First-principles data

We ran HSE on Mn_Ga–Sc_Ga in wurtzite GaN (P6_3mc) (charge 0, spin 2, about Cs symmetry, nucleus: Ga with 4 N at 1.94 to 1.95 Å, 3.28 Å from the atom with the most spin, mean of 2 alike) and found that its quadrupole coupling eQVzz/h of ⁶⁹Ga is 5.22 MHz, its field-gradient asymmetry η is 0.55, its net spin on the atom (in its Voronoi cell) is 0.007 electrons, its net s spin on the atom (in its PAW sphere) is 0.002 electrons, its net p spin on the atom (in its PAW sphere) is 0.003 electrons and its net d spin on the atom (in its PAW sphere) is 0.002 electrons.